Within r2SCAN ΔSCF on r2SCAN+rVV10 geometries, a surface O atom (bonded to 3 Y; 0.3 Å below the surface's top heavy atom; one of 12 alike) of bare bixbyite Y2O3(111) (remark: its lab check passed, but had no case like this) is found to have an O 1s binding energy (referenced to the vacuum level, calibrated to one measured line) of 533.09 eV, an O 1s core-level shift with respect to the substrate line of -0.72 eV, an O 1s initial-state shift vs. the substrate line of -0.86 eV and an O 1s final-state shift vs. the substrate line of 0.14 eV.